Q: What does RPBE//r2SCAN+rVV10 give for the reaction Br(g) → Br(surface) on rearranged form of bare C54-TiSi2(001), after adsorbing 5.1 Br per nm² (1.57 nm² cell) (remark: not checked against measurements; a rebuilt layer, which a real surface needn't reach)?
A: The ΔEr averaged over coverage from 0 to this value is -3.08 eV.

Task: estimate the (RPA+rSE)@PBEsol//r2SCAN+rVV10 result for the reaction 1/2 H2(g) → H(surface) on H-passivated 4H-SiC(000-1), one H on each outermost C, after 4.1 H per nm² have been taken up (0.98 nm² cell) (remark: r2SCAN+rVV10 missed its lab check on metals; a rebuilt layer, which a real surface needn't reach; on the hexagonally stacked one of this polytype's two terraces).
Answer: ΔEr averaged over coverage from 0 to this value 0.37 eV